Computed values

tetragonal (P42/nmc) HfO2 with Sc on 6.25% of the cation sites and compensating vacancies on 1.56% of the O sites, clamped to the polar phase's (111) plane at -1% biaxial strain, in its own lowest orientation, one quasi-random Hf30Sc2O63 cell; r2SCAN+rVV10 (remark: the tetragonal cell is distorted, and is tetragonal only on average); average Born effective charge of Sc 3.93 e; average Born effective charge of Hf 5.19 e; average Born effective charge of O -2.60 e
P21/c-phase ZrO₂ doped with scandium (6.25% of cations), with oxygen vacancies on 1.56% of oxygen sites for charge compensation and on another 3.12% without compensation, unstressed, disorder represented by a single Zr₃₀Sc₂O₆₁ quasirandom cell; r2SCAN+rVV10; average Born effective charge of Sc 4.06 e; average Born effective charge of Zr 5.15 e; average Born effective charge of O -2.66 e
HfO₂:Sc (Pca2₁, 6.25% cation-site substitution, 1.56% of O sites vacant for charge balance), unstressed, disorder represented by a single Hf₃₀Sc₂O₆₃ quasirandom cell; r2SCAN+rVV10; average Born effective charge of Sc 3.90 e; average Born effective charge of Hf 5.17 e; average Born effective charge of O -2.59 e
ZrO₂:Sc (Pca2₁, 6.25% cation-site substitution, 1.56% of O sites vacant for charge balance), (111) film, in-plane biaxial strain +1%, a single quasi-random Zr₃₀Sc₂O₆₃ configuration; r2SCAN+rVV10; average Born effective charge of Sc 3.95 e; average Born effective charge of Zr 5.35 e; average Born effective charge of O -2.67 e
Hf₀.₅Zr₀.₅O₂:Sc (Pca2₁, 12.5% cation-site substitution, 3.12% of O sites vacant for charge balance), (001) film, in-plane biaxial strain 0%, a single quasi-random Hf₁₄Zr₁₄Sc₄O₆₂ configuration; r2SCAN+rVV10; average Born effective charge of Sc 3.93 e; average Born effective charge of Hf 5.19 e; average Born effective charge of Zr 5.28 e; average Born effective charge of O -2.62 e
Hf₀.₅Zr₀.₅O₂:Sc (Pca2₁, 6.25% cation-site substitution, 1.56% of O sites vacant for charge balance), (001) film, in-plane biaxial strain -2%, a single quasi-random Hf₁₅Zr₁₅Sc₂O₆₃ configuration; r2SCAN+rVV10; average Born effective charge of Sc 3.93 e; average Born effective charge of Hf 5.22 e; average Born effective charge of Zr 5.32 e; average Born effective charge of O -2.63 e
Sc-doped m-ZrO₂ (P21/c), 6.25 cat% Sc, with 1.56% compensating O vacancies, unstressed, disorder represented by a single Zr₃₀Sc₂O₆₃ quasirandom cell; r2SCAN+rVV10; average Born effective charge of Sc 3.90 e; average Born effective charge of Zr 5.27 e; average Born effective charge of O -2.63 e
Sc-doped wurtzite GaN with Sc on 25% of cation sites, filling adjacent (0001) planes one after another, Ga₃₆Sc₁₂N₄₈ supercell, zero stress; r2SCAN+rVV10; mean in-plane Born effective charge of Sc (plane normal to c) 3.20 e; mean BEC of Sc along c 3.05 e; mean in-plane Born effective charge of Ga (plane normal to c) 2.69 e; mean BEC of Ga along c 2.82 e; mean in-plane Born effective charge of N (plane normal to c) -2.82 e; mean BEC of N along c -2.88 e